Simulation summary

- La3SbBiAs [C2/c], at 0.5 GPa: HSE06 hybrid DFT mean density of states in a window of roughly ±0.4 eV centred on E_F 0.100 states/eV per atom
- Ti4Co2Al3Ga3 [I4/mmm]: r²SCAN+SOC mean density of states in a window of roughly ±0.4 eV centred on E_F 0.626 states/eV per atom, largest local magnetic moment (spin contribution) 0.689 μB, maximum on-site orbital magnetic moment (absolute value) 0.022 μB